First-principles data

ωB97M-V//PBE0-D3(BJ) gives the gas-phase reaction ZrCl3(NHiPr) → ZrCl3(NH2) + propene (remark: not checked against measurements) a heat of reaction at 298 K (ΔH, negative if exothermic) of 77.1 kJ/mol, a ΔG (298 K, 1 bar) of 18 kJ/mol, a ΔG (500 K, 1 bar) of -24 kJ/mol and a ΔG (700 K, 1 bar) of -66 kJ/mol.
transition-state theory on r²SCAN+rVV10 predicts that the reaction Si-N + CH3OH → Si-OCH3 + H-N of one molecule with one Si-N bond in a-SiN:H with 20 at.% H (Si44N62H26 model) (at one 1.79 Å bond picked for a low transition state, with the attacked Si bonded to 1 H and 3 N, and the leaving N to 1 H and 2 Si at angles of 119° and 126° to the bond) (remark: not checked against measurements; the glass is a bond-switching model; includes a lasting rearrangement of the glass; no tunnelling or back reaction) has a common logarithm of the rate per bond in s⁻¹ at sorption equilibrium with 1 bar of gas at 400 °C of 2.7 and a common logarithm of the rate per bond in s⁻¹ at sorption equilibrium with 1 bar of gas at 900 °C of 3.2.